Calculated properties

With HISS, we obtain for an In dangling bond (backed by two As and two O) with Si in place of the In near the interface of Al2O3 on In-terminated InAs(001) (interface 1 (cation-terminated upper (001) face of InAs under Al₂O₃), 1.0 Å into InAs) (remark: one site in one model; a hybrid's energy for a metal is a doubtful reference; not checked against measurements) a passivation reaction energy (negative if exothermic) exchanging atoms with Si and tetragonal In (Fermi level at mid-gap of InAs) of 0.25 eV.